First-principles data

| crystal | symmetry | theory | result |
|---|---|---|---|
| Mn2WGe | I4/mmm | r2SCAN | formation energy 0.10 eV per atom |
| Cs2NaRuCl6 | P-3m1 | r²SCAN+rVV10 | electrons per atom (filled shells, Cs 5p) 6.0; band centre from the valence band top (filled shells, Cs 5p) -7.62 eV; electrons per atom (filled shells, Ru 4d) 6.6; band centre from the valence band top (filled shells, Ru 4d) -2.35 eV; electrons per atom (filled shells, Cl 3p) 5.5; band centre from the valence band top (filled shells, Cl 3p) -3.12 eV |
| Sc3Ru3As2P | P-62m | r2SCAN | shear modulus 98.6 GPa; Young's modulus 248 GPa; Poisson ratio 0.26; density 7.29 g/cm³; hydrostatic bulk modulus 171 GPa; universal anisotropy index 0.01 |
| Ba2Mg12Pt7 | P-6 | r2SCAN | bulk modulus 71 GPa |
| BaSr2CoF8 | P2/m | r²SCAN+U | bulk modulus 72 GPa |
| MnAl2H5 | I4mm | r²SCAN shifted to the HSE06 gap | refractive index at long wavelengths 3.04; electronic permittivity 9.22; refractive index at 589 nm 3.37; birefringence at long wavelengths 0.152; birefringence at 589 nm 0.163; onset of direct absorption at 1 per μm 2.38 eV |
| SrCa7Mn5Ti3O24 | Cm | r²SCAN+U shifted to the HSE06 gap | computed onset above band gap 0.46 eV; onset of direct absorption at 10 per μm 2.75 eV; direct absorption at 589 nm 0.00 per μm; efficiency of an ideal solar cell 0.5 μm thick by direct absorption 11.5 % |
| Mg2Rh4SnGe | P4/mmm | r2SCAN | formation energy -0.64 eV per atom |
| Y8SiP3Se4 | R-3m | r2SCAN | interband ε2 (0.5 eV) 1.6; interband ε2 (0.75 eV) 0.75; interband ε2 (1 eV) 1.4; interband ε2 (1.25 eV) 1.9; interband ε2 (1.5 eV) 2.2; interband ε2 (2 eV) 5.2 |
| MnTiVSe2S2 | Cm | r2SCAN | electrons per atom (filled shells, Mn 3d) 5.3; band centre from the valence band top (filled shells, Mn 3d) -3.20 eV; electrons per atom (filled shells, Ti 3d) 2.7; band centre from the valence band top (filled shells, Ti 3d) -2.98 eV; electrons per atom (filled shells, V 3d) 3.8; band centre from the valence band top (filled shells, V 3d) -1.60 eV |
| TiCo5Ga4 | P4/mmm | r2SCAN | resistivity times mean free path along worst axis 644 ×10⁻¹⁶ Ω m² |
| (C6H10N2)Br2 | P-1 | HSE06 | computed least direct gap 4.86 eV; computed band gap with spin-orbit coupling 4.68 eV |
| TaReSi | P-62m | r2SCAN | nearest neighbours (Re–Si) 2.42 Å; nearest neighbours (Ta–Si) 2.65 Å |
| TiCu3Au4 | Pmma | r2SCAN | states at the Fermi level 0.49 per eV per atom |
| antiperovskite Ti3InC | Pm-3m | r2SCAN | plasma frequency 2.87 eV; rms Fermi velocity 2.77 ×10⁵ m/s; resistivity times mean free path 16.6 ×10⁻¹⁶ Ω m² |
| SrMn3(P2O7)2 | P21/c | r²SCAN+U | hole mass (along c) 7.5 m_e; hole mass (along b) 12 m_e |
| Sc3CoNi | Pmmn | r2SCAN | magnetic moment 0.00 μB per atom |
| C9H16ClCuNO8 | P-1 | r²SCAN+rVV10 | site moments (Cu) 0.71 μB |
| C7H8IN | P212121 | r2SCAN | r2SCAN gap without the coupling 3.39 eV |
| Cs3YU2Se6 | C2/m | r²SCAN+rVV10 | electron effective mass 0.45 electron masses |
| hafnium oxysulfide | P4/nmm | r2SCAN | shear modulus 98.3 GPa; Young's modulus 251 GPa; Poisson ratio 0.28; density 9.30 g/cm³; hydrostatic bulk modulus 187 GPa; universal anisotropy index 0.07 |
| SrMn(PO4)2 | P-3 | r²SCAN+U | gap slope with pressure 22.2 meV/GPa; computed gap slope with log volume -1.43 eV; computed least direct gap slope with log volume -1.67 eV; log moment slope with log volume 0.16; hydrostatic bulk modulus 64.4 GPa |
| LaNiPtGa2 | P4/nmm | r2SCAN | states at the Fermi level 0.59 per eV per atom |
| BaCaMgSbAs | Cmc2_1 | r²SCAN+rVV10 shifted to the HSE06 gap | refractive index at 589 nm (along a) 3.73; refractive index at 589 nm (along b) 3.83; refractive index at 589 nm (along c) 3.46 |